Calculated properties

Formula & System & Functional & Remark & Log10 of the rate constant of crossing the barrier in s⁻¹ (from the adsorbed state, 100 °C) & Log10 of the rate constant of crossing the barrier in s⁻¹ (from the adsorbed state, 200 °C) & Log10 of the rate constant of crossing the barrier in s⁻¹ (from the adsorbed state, 300 °C) & Log10 of the rate constant of crossing the barrier in s⁻¹ (from the adsorbed state, 400 °C) \\
\hline
hydroxylated α-cristobalite SiO2(101) (single silanols, 4.9 OH/nm²) & reaction O-H* + BEt3 → O-BEt2* + C2H6 (first ligand exchange), 1.63 nm² supercell & transition-state theory on HSE06-D3(BJ)//r2SCAN+rVV10 & r2SCAN+rVV10 missed its lab check on barriers & 0.2 & 2.7 & 4.3 & 5.5 \\